## CoFe₂NiPt₂ (space group P4mm, #99)
DFT-HSE06 results
remark: doubtful: differences from other cells or methods may come from unequal k-meshes, smearings or other settings
D(E) averaged from about 0.4 eV below to about 0.4 eV above EF: 0.454 states/eV per atom
near-EF spin polarization: -53.57 %